Crystal; Symmetry; Case; Functional; Remark; Result
Zr2CuAs4; P-4m2; -; LDA; -; formation energy from the elements -0.77 eV atom⁻¹
Ba2Zn2SiSn; P-6m2, no. 187; -; HSE; -; lowest optical-branch frequency at the BZ center (negative for an imaginary mode) 63.92 cm-1
MgCd2S3; P-3m1, no. 164; -; r2SCAN+D3(BJ)-ATM; -; "lowest optical-branch frequency at the BZ center (negative for an imaginary mode) 80.10 cm-1; ε∞ (isotropic average) 6.652; zero-frequency electronic refractive index (directional average) 2.579; optical birefringence (extraordinary minus ordinary) -0.008"
La3CuSiSe7; P63, no. 173; -; HSE; -; formation energy from the elements -1.67 eV atom⁻¹
chalcopyrite CdSnAs2; I-42d; -; PET-OMat-S (machine-learned potential); -; cell volume per atom 29.6 Å3/atom
LN-type ZnTiO3; -; -; GGA-PBEsol; without LO-TO splitting; maximum zone-center phonon frequency (no LO-TO splitting) 767 cm-1
Ba3Bi4O9; R32, no. 155; -; AM05; -; theoretical Eg^dir 1.617 eV
IrRh5Ni3; P31m, no. 157; on the lattice of Co5IrNi3; TASK; -; theoretical Eg 0.00 eV
Pt2GeSi; Cm, no. 8; -; WC; -; electronic DOS in a window of about ±0.2 eV centered on the Fermi energy 0.319 states/eV per atom
RbK2InCl4; P2/m, no. 10; -; r²SCAN; -; cell volume per atom 32.7 Å3/atom
CuRhO2; P63/mmc, no. 194; -; r²SCAN; -; "volumetric mass density 7.010 g/cm3; mean NN distance 1.887 angstrom; cell parameter a 3.088 angstrom; lattice constant c 11.38 angstrom; mean Cu-site bond distance (CN = 2) 1.833 angstrom"
ZrIr2Li; P4/mmm, no. 123; -; MACE-MPA-0 (machine-learned potential); -; lowest optical-branch frequency at the BZ center (negative for an imaginary mode) 85.20 cm-1
Zn5S3SeTe; R3m, no. 160; -; LDA; -; cell volume per atom 20.9 Å3/atom
Ga2Al3As3Sb2; Imm2, no. 44; -; Hartree-Fock; -; cell volume per atom 26.3 Å3/atom
Li3As; Pm-3n, no. 223; -; GGA-PBEsol; -; "lowest optical-branch frequency at the BZ center (negative for an imaginary mode) 128.2 cm-1; average lattice thermal conductivity at room temperature 4.530 W/m-K; average lattice thermal conductivity of the isotopically pure crystal at room temperature 4.646 W/m-K"
TiPtSTe3; Pm, no. 6; -; r2SCAN+D3(BJ)-ATM; -; electronic DOS in a window of about ±0.2 eV centered on the Fermi energy 0.145 states/eV per atom